Computed values

Formula; Symmetry; System; Theory; Remark; Result
a-Al2O3 (7.2 OH/nm²); -; "surface O atom (bonded to H and Al, and to Al of the adsorbate; level with the adsorbate-free surface's top heavy atom) beside intact adsorbed AlMe2(OiPr), θ = 0.90 nm⁻²"; r2SCAN ΔSCF on r2SCAN+rVV10 geometries; "its lab check passed, but had no case like this; one small patch, and a learned potential made the glass; the surface is metastable, as it has a lower form; a bond of the surface opens"; "core-level O 1s binding energy (from the vacuum level of the adsorbate-free surface, calibrated to one measured line) 538.30 eV; core-level O 1s binding-energy shift (relative to the substrate's own line) 2.27 eV; initial-state part of the O 1s shift (relative to the substrate's own line) 1.36 eV; final-state (screening) part of the O 1s shift (relative to the substrate's own line) 0.91 eV"
dimerized Ge(100)-(2×1) surface saturated with one H atom per dimer atom; -; reaction Ge-H* + SiH3Cl → Ge-SiH2Cl* + H2, A = 1.28 nm², P = 10 Pa; transition-state theory on optB88-vdW//r2SCAN+rVV10; "r2SCAN+rVV10 missed its lab check on sticking probabilities; with estimated vibrations"; log10 of the rate constant of the reaction from the adsorbed state in s⁻¹ (250 °C) -6.0
the gas-phase ion-pair formation e⁻ + SiF3(NiPr2) → SiF3⁻ + NiPr2⁺ (rearranged) + e⁻; -; -; r2SCAN-D4//ωB97X-D3(BJ); not checked against measurements; thermochemical threshold energy at 0 K 7.26 eV
amorphous InGaZnO4 of low density (5.24 g/cm³); -; "Zn atom (bonded to 4 O; 3.36 Å from the defect) at an O vacancy holding one H (charge -1; as H on metal; the missing O was bonded to 1 In, 1 Ga and 1 Zn; nearest metals Zn at 1.5 Å, Ga at 1.9 Å, In at 2.2 Å, Zn at 2.7 Å and In at 3.1 Å)"; r2SCAN meta-GGA; "not checked against measurements; a learned potential made the glass; metals trap two of the electrons, and in HSE06 such forms are almost never as stable as charge +1; without the cell's charged background, about 0.2 eV higher per unit of positive charge; with the core hole its sign may differ"; "initial-state Zn 1s binding-energy shift (relative to its element's mean in the defect-free film) 0.03 eV; initial-state Zn 1s binding-energy shift (relative to the same atom without the defect) -0.07 eV"
m-HfO2; -; aluminum substituting for hafnium paired with fluorine in an interstitial position, charge -1, spin 1/2, about C1 symmetry, nucleus: O with 1 O at 2.07 Å and 3 Hf at 2.08 to 2.16 Å, 2.07 Å from the atom with the most spin; DD-PBE0 on HSE06 geometries; this charge is never the stable one; "isotropic ¹⁷O hyperfine coupling a -50.2 MHz; axial ¹⁷O hyperfine coupling b (A∥ = a + 2b) -60.2 MHz; quadrupole coupling eQVzz/h of ¹⁷O -3.98 MHz; net spin on the atom (in its Voronoi cell) 0.356 electrons"
CoCl2(10-14); -; reaction Co(NH3)2* + 2 Cl* → Co vacancy + CoCl2(NH3)2(g) at a top Co atom (originally bonded to 5 Cl), cell area 1.49 nm²; ωB97M-V//r2SCAN+rVV10; "not checked against measurements; another spin state is close in energy"; desorption energy of the etch product 2.70 eV
isolated neutral K–W diatomic system; -; lowest electronic state found, relative to the separated-atom limit; scalar-relativistic Hartree-Fock; "not checked against measurements; lacks spin-orbit coupling, which matters here"; interaction energy (2.8 Å apart) 0.540 eV
clean (0001) surface of ruthenium; -; "tricarbonyl(trimethylenemethane)ruthenium adsorbed on a full inhibitor layer of thiophene (bound by thiophene → C4H4S*; 2.5 per nm²), less one molecule per cell,, A = 1.57 nm², P = 10 Pa"; transition-state theory on optB88-vdW//r2SCAN+rVV10; "not checked against measurements; it binds more strongly between the inhibitors; with estimated vibrations"; log10 of the equilibrium fractional coverage by the intact molecule, ignoring reactions (250 °C) -6.3
HfO2:Sn (3.12 cat%) in the monoclinic P21/c phase; -; 0 GPa, Hf31SnO64 quasirandom supercell, single configuration; DFT (PBEsol); not checked against measurements; energy relative to the polar Pca21 phase -58.1 meV per formula unit
AlNi; Pm-3m, #221; slip on (110) with slip vector [001]; RPBE on r2SCAN geometries; not checked against measurements; unstable stacking fault energy (also relaxed sideways) 653 mJ/m²
an isolated pair of neutral Na and Cr atoms; -; lowest electronic state found, spin-unrestricted; scalar-relativistic r2SCAN; -; "net number of unpaired spins (0.15 Å apart) 3; net number of unpaired spins (0.2 Å apart) 3; net number of unpaired spins (0.25 Å apart) 3; net number of unpaired spins (0.3 Å apart) 3; net number of unpaired spins (0.35 Å apart) 3; net number of unpaired spins (0.4 Å apart) 1"
Ir3Si; I4/mcm, #140; r2SCAN lattice parameters and atomic positions; HSE06 + Boltzmann transport with a constant mean free path; not checked against measurements; "transverse orbital magnetoresistance Δρ/ρ (averaged over three axes, with field times mean free path at 100 T nm) 1.3 %; transverse orbital magnetoresistance Δρ/ρ (averaged over three axes, with field times mean free path at 1000 T nm) 33 %; longitudinal orbital magnetoresistance Δρ/ρ (averaged over three axes, with field times mean free path at 100 T nm) 0.54 %; longitudinal orbital magnetoresistance Δρ/ρ (averaged over three axes, with field times mean free path at 1000 T nm) 15 %"
gaseous CoF3; -; name: cobalt trifluoride; ωB97X-D3(BJ); -; "Hirshfeld charge on the Co atom 0.72 e; Hirshfeld charge on each F atom -0.24 e; Hirshfeld spin population on the Co atom 3.12; Hirshfeld spin population on each F atom 0.29"
gas-phase dissociative electron attachment e⁻ + GeCl2(OiPr) → GeCl(OiPr)⁻ + Cl; -; -; PBE0-D3(BJ)//ωB97X-D3(BJ); not checked against measurements; thermochemical threshold energy at 0 K 1.10 eV
a-InGaZnO (In:Ga:Zn = 10:1:1); -; "O atom (bonded to 3 In; 3.45 Å from the defect) at interstitial H (charge -1; as H on metal; nearest metals In at 1.8 Å, In at 1.9 Å, Ga at 3.1 Å, Ga at 3.3 Å and In at 3.3 Å)"; r2SCAN meta-GGA; "not checked against measurements; a learned potential made the glass; usually not the lowest form at this charge; includes a lasting rearrangement of the glass; without the cell's charged background, about 0.2 eV higher per unit of positive charge; with the core hole its sign may differ"; "initial-state O 1s binding-energy shift (relative to its element's mean in the defect-free film) -0.61 eV; initial-state O 1s binding-energy shift (relative to the same atom without the defect) -0.18 eV"
a-InGaZnO (In:Ga:Zn = 3:1:1); -; O atom (bonded to 2 In and 1 Zn at 1.92 to 2.17 Å), pristine structure from quench run 1; r2SCAN meta-GGA; "such values missed their lab check; a learned potential made the glass; the sign means little, as η is near 1"; "quadrupole coupling C_Q of ¹⁷O -2.63 MHz; field-gradient asymmetry η 0.90"
bond scission in a free AlCl(NH2) molecule to form AlCl and NH2; -; -; ωB97M-V//ωB97X-D3(BJ); not checked against measurements; bond dissociation energy at 0 K 2.30 eV
amorphous gallium zinc oxide (5:1 Ga:Zn) with one O replaced by N; -; O site originally coordinated by two Ga (1.80, 1.83 Å) and one Zn (2.03 Å), Fermi level at the CBM, referenced to ½N2 and ½O2; HSE06 (relaxed in HSE06); "a learned potential made the glass; not checked against measurements, and a related check on crystals missed; one site in one model"; "formation energy (charge +1) 6.33 eV; formation energy (charge 0) 4.92 eV; formation energy (charge -1) 3.38 eV"
the gas-phase abstraction Ru(dmbd)(CO)3 + OH → Ru(CH3C(CH2)C(CH2)CH2)(CO)3 + H2O; -; dmbd: 2,3-dimethylbutadiene; ωB97M-V//ωB97X-D3(BJ); this method missed its lab check on transition metals' reaction enthalpies; "reaction enthalpy at 298 K -99.1 kJ/mol; Gibbs energy of reaction at 100 °C and 1 bar -103.6 kJ/mol; Gibbs energy of reaction at 200 °C and 1 bar -105.0 kJ/mol; Gibbs energy of reaction at 300 °C and 1 bar -106.5 kJ/mol; Gibbs energy of reaction at 400 °C and 1 bar -108.0 kJ/mol"
amorphous SiO2 with 4.1 OH per nm²; -; "N atom (in C2H7NSi; bonded to 2 C and Si) of the adsorbed product of the step O-H* + O-SiH(NMe2)2* → (O)2SiH(NMe2)* + HNMe2 (earlier: SiH(NMe2)3 binds at O-H and loses NMe2 as HNMe2), coverage 0.69 per nm²"; PBEsol ΔSCF on r2SCAN+rVV10 geometries; "its lab check passed, but had no case like this; one small patch, and a learned potential made the glass; the surface is metastable, as it has a lower form; the product may have lower forms"; core-level N 1s binding energy (from the vacuum level of the adsorbate-free surface, calibrated to one measured line) 404.49 eV
gas-phase reaction V(OEt)4 + NH3 → V(NH2)(OEt)3 + EtOH; -; -; ωB97M-V//PBE0-D3(BJ); "not checked against measurements; the barrier from the reactants' complex may be much higher"; "activation enthalpy at 298 K (one step, from separated reactants) 53.6 kJ/mol; Gibbs energy of activation at 298 K and 1 bar (one step, from separated reactants) 104 kJ/mol; Gibbs energy of activation at 500 K and 1 bar (one step, from separated reactants) 139 kJ/mol; Gibbs energy of activation at 700 K and 1 bar (one step, from separated reactants) 172 kJ/mol"
amorphous Ga-Zn oxide (Ga:Zn = 1:5); -; O atom (bonded to 1 Ga and 3 Zn at 1.83 to 2.10 Å), defect-free, quenched sample 2; r2SCAN with semicore states; "such values missed their lab check; a learned potential made the glass"; quadrupole coupling C_Q of ¹⁷O -2.48 MHz
a-InGaZnO (In:Ga:Zn = 2:2:1); -; Ga atom (bonded to 5 O at 1.84 to 2.24 Å), pristine structure from quench run 6; r2SCAN meta-GGA; "such values missed their lab check; a learned potential made the glass"; "quadrupole coupling C_Q of ⁷¹Ga 16.3 MHz; field-gradient asymmetry η 0.71"
amorphous In-Ga-Zn oxide (In:Ga:Zn = 4:1:1); -; "O atom (bonded to 4 In; 2.80 Å from the defect) at an O vacancy holding two H (charge +2; as one H on metal and a hydroxyl; the missing O was bonded to 4 In; nearest metals In at 2.1 Å, In at 2.2 Å, In at 2.3 Å, In at 2.7 Å and In at 3.6 Å)"; LAK on r2SCAN geometries; "such values missed their lab check; a learned potential made the glass; includes a lasting rearrangement of the glass; the sign means little, as η is near 1"; quadrupole coupling C_Q of ¹⁷O 3.70 MHz